According to DFT-r2SCAN, the (11-20) surface of BaNiF6 (R-3m) (no spin) has a surface energy σ of 0.30 J/m2. According to DFT-r2SCAN, a (100) slab of Co$_3$P (tricobalt phosphide) (#62) has a surface energy σ of 1.53 J/m2. According to r²SCAN+rVV10, a (01-12) slab of FeO(OH) (iron oxyhydroxide) (#160) (remark: may be polar) has a surface energy σ of 0.97 J/m2. In the lab, FeO(OH) (lepidocrocite (γ), Cmcm) shows a mean surface energy of 0.62 J/m² (surface enthalpy, unhydrated surface). At the DFT-r2SCAN level, the (11-1) Be$_2$Si$_2$As$_3$P surface (#5) shows a surface energy σ of 1.04 J/m2. According to r²SCAN+rVV10, the (001) Mg$_4$InGa$_3$Sb$_4$Se$_4$ surface (#6) has a surface energy σ of 0.52 J/m2. According to DFT-r2SCAN, the (001) Hf$_3$Zr$_3$Cu$_2$Au surface (#107) has a surface energy σ of 1.45 J/m2. According to r²SCAN+rVV10, the (230) ZnIn$_2$GeN$_4$ surface (#7) (remark: may be polar) has a surface energy σ of 1.79 J/m2. According to r²SCAN+rVV10, the (013) Ba$_2$Sr$_2$AsPH$_2$ surface (#11) has a surface energy σ of 0.64 J/m2. According to DFT-r2SCAN, the (212) surface of ZnAl2SnN4 (P-42m) (remark: may be polar) has a surface energy σ of 2.33 J/m2. According to r²SCAN+rVV10, the (101) Sr$_3$Al$_2$P$_4$ surface (#15) has a surface energy σ of 0.69 J/m2. According to DFT-r2SCAN, the (100) Cs$_4$Rb$_4$Po surface (#87) has a surface energy σ of 0.08 J/m2. At the DFT-r2SCAN level, the (20-25) surface of La2NiIr3 (R-3m) (no spin) shows a surface energy σ of 1.53 J/m2. At the DFT-r2SCAN level, the (010) HfZrCu surface (#12) shows a surface energy σ of 2.11 J/m2. At the r²SCAN+rVV10 level, a (40-1) slab of Sb$_2$Te$_3$ (antimony telluride) (#12) shows a surface energy σ of 0.30 J/m2. At the DFT-PBEsol level, a (10-1) slab of P$_2$O$_5$ (phosphorus pentoxide) (#15) shows a surface energy σ of 0.56 J/m2. At the DFT-r2SCAN level, the (001) ZrW$_2$N$_4$ surface (#60) shows a surface energy σ of 2.71 J/m2.